DFT results

At the dielectric-dependent PBE0 level, amorphous Al$_{0.6}$Pr$_{0.4}$O$_{1.5}$ on top of 4H-SiC (remark: a learned potential made the glass; 4f levels left out) shows a calculated insulator gap of 6.178 eV.

According to dielectric-dependent PBE0, amorphous TiN$_{0.52}$O$_{1.22}$ on top of Si (remark: a learned potential made the glass; this method failed its lab check) has a calculated insulator gap of 3.087 eV.

According to dielectric-dependent PBE0, amorphous HfO$_2$ on top of 1L MoS$_2$ (remark: a learned potential made the glass; this method failed its lab check) has a calculated insulator gap of 6.232 eV.

According to dielectric-dependent PBE0, amorphous Er$_2$Ti$_2$O$_7$ on top of GaN (remark: a learned potential made the glass; 4f levels left out) has a calculated insulator gap of 5.364 eV.

At the dielectric-dependent PBE0 level, amorphous ScN$_{0.14}$O$_{1.29}$ on top of 1L MoS$_2$ (remark: a learned potential made the glass; this method failed its lab check) shows a calculated insulator gap of 5.055 eV.

According to dielectric-dependent PBE0, amorphous AlN$_{0.78}$O$_{0.33}$ on top of Ge (remark: a learned potential made the glass; this method failed its lab check) has a calculated insulator gap of 4.363 eV.

According to dielectric-dependent PBE0, amorphous Ba$_{0.9}$Lu$_{0.1}$O$_{1.05}$ on top of 4H-SiC (remark: a learned potential made the glass) has a calculated insulator gap of 3.688 eV.

At the dielectric-dependent PBE0 level, amorphous Al$_{0.6}$B$_{0.4}$O$_{0.33}$N$_{0.78}$ on top of Si (remark: a learned potential made the glass; this method failed its lab check) shows a calculated insulator gap of 5.069 eV.

At the dielectric-dependent PBE0 level, amorphous Sc2O3 on monolayer MoTe2 (remark: a learned potential made the glass; this method failed its lab check) shows a calculated insulator gap of 5.777 eV.

At the dielectric-dependent PBE0 level, amorphous Sn$_{0.6}$La$_{0.4}$O$_{1.8}$ on top of 4H-SiC (remark: a learned potential made the glass) shows a calculated insulator gap of 4.028 eV.

According to dielectric-dependent PBE0, amorphous Si$_{0.6}$Sc$_{0.4}$O$_{1.8}$ on top of Si$_3$Ge (remark: a learned potential made the glass; this method failed its lab check) has a calculated insulator gap of 7.853 eV.

According to dielectric-dependent PBE0, amorphous LaN$_{0.39}$O$_{0.91}$ on top of InGaAs$_2$ (remark: a learned potential made the glass; this method failed its lab check) has a calculated insulator gap of 2.799 eV.

At the dielectric-dependent PBE0 level, amorphous Be0.7Hf0.3O1.3 on GaN (remark: a learned potential made the glass) shows a calculated insulator gap of 7.111 eV.

At the dielectric-dependent PBE0 level, amorphous Al$_{0.5}$Si$_{0.5}$O$_{0.39}$N$_{0.91}$ on top of GaN (remark: a learned potential made the glass) shows a calculated insulator gap of 4.910 eV.

According to dielectric-dependent PBE0, amorphous Ta$_{0.7}$Mg$_{0.3}$O$_{2.05}$ on top of GaN (remark: a learned potential made the glass) has a calculated insulator gap of 5.968 eV.

At the dielectric-dependent PBE0 level, amorphous Ta2Zr2O9 on InAlAs2 (remark: a learned potential made the glass; this method failed its lab check) shows a calculated insulator gap of 5.551 eV.